DFT results

[rev-vdW-DF2] vacancy–substitutional complex V_S–Cr_W in a freestanding 2H-WS2 sheet (remark: such values missed their lab check): transition level above valence band (-1/-2) = 2.75 eV, transition level below conduction band (-1/-2) = -0.88 eV, transition level relative to the vacuum level (-1/-2) = -3.18 eV
[HSE06] ordered Hf0.5Zr0.5O2 (Pc, #7), Co replacing Hf (CoHf), total spin moment of 5 μB in the 0 charge state and 4 μB in the -1 charge state (remark: the same atoms are lower as another defect): transition level above valence band (0/-1) = 0.97 eV, transition level below conduction band (0/-1) = 4.65 eV
[DD-RSH-CAM] beta-gallium oxide (C2/m, #12), N at an interstitial site (N_i) (remark: a lower state may be missing; the host's gap may be too wide; this method missed its lab check): transition level above valence band (+3/+1) = 2.72 eV, transition level below conduction band (+3/+1) = 3.03 eV, transition level above valence band (+1/0) = 3.31 eV, transition level below conduction band (+1/0) = 2.45 eV
[r2SCAN with HSE06 band edges] m-zirconia, Ti at an interstitial site (Ti_i) (remark: a lower state may be missing; less sure for a partly filled d or f shell; the host's gap may be too narrow): transition level above valence band (+3/+2) = 3.10 eV, transition level below conduction band (+3/+2) = 2.11 eV, transition level above valence band (+2/+1) = 3.93 eV, transition level below conduction band (+2/+1) = 1.27 eV